Calculated properties

Li3AgCd2Ge2Se6Te2 (P1); r2SCAN; ΔE_mix vs. Cm Li2CdGeSe3Te and Cm Ag2CdGeSe3Te -0.501 meV per atom